orthorhombic Zn2TaN3 (010) (Cmc21) was studied in r²SCAN (remark: on (010), C nearest to Ta, H to N), where its ΔE‡_diss(CH4*, r²SCAN) equals 0.44 eV and its TS energy for CH4 bond scission calculated with the r2SCAN meta-GGA equals -0.19 eV.
Within r²SCAN, monoclinic Ag2CdSiSe3S (010) (Cm) (remark: on (010), C next to Cd, H to Se) is found to have a ΔE‡_diss(CH4*, r²SCAN) of 1.90 eV, an energy barrier for dissociating gaseous CH4 on the surface (r²SCAN) of 1.73 eV and a TS energy for CH4 bond scission calculated with the r2SCAN meta-GGA of 1.73 eV.
Within r²SCAN, monoclinic La3Pd4Zn7 (001) (C2/m) (remark: on (001), C next to La, H to La and Pd) is found to have a ΔE‡_diss(CH4*, r²SCAN) of 1.33 eV, an energy barrier for dissociating gaseous CH4 on the surface (r²SCAN) of 1.14 eV and a TS energy for CH4 bond scission calculated with the r2SCAN meta-GGA of 1.14 eV.
trigonal SrO (11-218) (P-3m1) was studied in r²SCAN (remark: on (1 1 −2 18), C next to Sr, H to O and Sr), where its ΔE‡_diss(CH4*, r²SCAN) equals 0.54 eV, its energy barrier for dissociating gaseous CH4 on the surface (r²SCAN) equals 0.34 eV and its TS energy for CH4 bond scission calculated with the r2SCAN meta-GGA equals 0.34 eV.
Within r²SCAN, cubic Zn3N2 (111) (Ia-3) (remark: on (111), C next to Zn, H to N and Zn) is found to have a ΔE‡_diss(CH4*, r²SCAN) of 0.96 eV, an energy barrier for dissociating gaseous CH4 on the surface (r²SCAN) of 0.87 eV and a TS energy for CH4 bond scission calculated with the r2SCAN meta-GGA of 0.87 eV.